Computed values

GB diffusion of Cu in the Σ5 (310)[001] symmetric tilt GB of fcc Rh by r²SCAN (remark: this method missed its lab check; may depend on the cell's width) → migration barrier of the Cu interstitial or interstitialcy (along [001]) 1.53 eV, migration barrier of the Cu interstitial or interstitialcy (along [1-30]) 1.00 eV